Relaxed structures from a DFT study of a free-standing 0.46 nm diameter [10-10] nanowire of Al3Ir (P63/mmc); 8 atoms per repeat

They can include metastable forms, forms that only their symmetry keeps from distorting, and reference structures, such as a clean host or a free molecule. Many lattices were held, and may come from another functional.

A wire (6 Al and 2 Ir atoms), relaxed in PBEsol:
8
Lattice="7.3947 0 0 0 14.4 0 0 -7.2 12.4708" pbc="T F F"
Al 2.929 2.788 4.827
Al 6.626 4.412 4.827
Al 6.622 1.974 6.235
Ir 1.079 3.596 6.235
Ir 4.776 3.604 6.235
Al 2.923 5.226 6.235
Al 2.929 2.788 7.644
Al 6.626 4.412 7.644

A wire (6 Al and 2 Ir atoms), relaxed in r2SCAN:
8
Lattice="7.3947 0 0 0 14.4 0 0 -7.2 12.4708" pbc="T F F"
Al 2.929 2.793 4.835
Al 6.626 4.407 4.835
Al 6.622 1.983 6.235
Ir 1.078 3.597 6.235
Ir 4.776 3.603 6.235
Al 2.924 5.217 6.235
Al 2.929 2.793 7.636
Al 6.626 4.407 7.636

A wire (6 Al and 2 Ir atoms, net moment 1.3 μB), relaxed in r2SCAN:
8
Lattice="7.3947 0 0 0 14.4 0 0 -7.2 12.4708" pbc="T F F"
Al 2.929 2.793 4.835
Al 6.626 4.407 4.835
Al 6.622 1.983 6.235
Ir 1.078 3.597 6.235
Ir 4.776 3.603 6.235
Al 2.924 5.217 6.235
Al 2.929 2.793 7.636
Al 6.626 4.407 7.636
